Simulation summary

According to DFT-r2SCAN, fluorine substituting for oxygen in amorphous InGaZnO4 generated with a cooling rate of 3 K/ps (O site with d(O–Ga) = 1.84 Å and d(O–In) = 2.06, 2.12 Å in the defect-free cell) (remark: a learned potential made the glass; not checked against measurements; one site in one model) has a reaction energy of filling the O vacancy (negative if favourable) (from ½F2, charge 0 when empty and +1 when filled, Fermi level at the conduction band minimum) of -4.59 eV and a reaction energy of filling the O vacancy (negative if favourable) (from ½F2, charge +2 when empty and +1 when filled, Fermi level at the conduction band minimum) of -4.28 eV. At the HISS level, F_O in amorphous In-Ga-Zn-O (In:Ga:Zn = 1:2:1) (site: O, original neighbors: Ga 1.95 Å, Ga 1.98 Å, Zn 2.03 Å, In 2.16 Å) (remark: a learned potential made the glass; not checked against measurements; one site in one model; includes a lasting rearrangement of the glass) shows a reaction energy of filling the O vacancy (negative if favourable) (from ½F2, charge 0 when empty and +1 when filled, Fermi level at the conduction band minimum) of -4.42 eV and a reaction energy of filling the O vacancy (negative if favourable) (from ½F2, charge +2 when empty and +1 when filled, Fermi level at the conduction band minimum) of -5.45 eV. According to DFT-r2SCAN, a substitutional chlorine impurity (Cl_O) in an amorphous oxide of In and Zn in the atomic ratio 1:3 (at the oxygen position bound to zinc at 1.97, 1.99 and 2.06 Å and to indium at 2.22 Å before defect formation) (remark: a learned potential made the glass; not checked against measurements; one site in one model) has a reaction energy of filling the O vacancy (negative if favourable) (from ½Cl2, charge 0 when empty and +1 when filled, Fermi level at the conduction band minimum) of -3.16 eV and a reaction energy of filling the O vacancy (negative if favourable) (from ½Cl2, charge +2 when empty and +1 when filled, Fermi level at the conduction band minimum) of -2.33 eV. According to DFT-HSE06, Cl_O in amorphous In-Ga-Zn-O (In:Ga:Zn = 5:1:6) (O site with d(O–Ga) = 1.82 Å and d(O–In) = 2.13, 2.19 Å in the defect-free cell) (remark: a learned potential made the glass; not checked against measurements; one site in one model) has a reaction energy of filling the O vacancy (negative if favourable) (from ½Cl2, charge 0 when empty and +1 when filled, Fermi level at the conduction band minimum) of -2.07 eV and a reaction energy of filling the O vacancy (negative if favourable) (from ½Cl2, charge +2 when empty and +1 when filled, Fermi level at the conduction band minimum) of -1.10 eV.